Simulation summary

MgCd2HgS4 in Amm2 by DFT (LDA) → ΔEf -0.8 eV atom⁻¹
Au3TaSeTe3 in R3m by r2SCAN0 → calculated energy gap 2.4 eV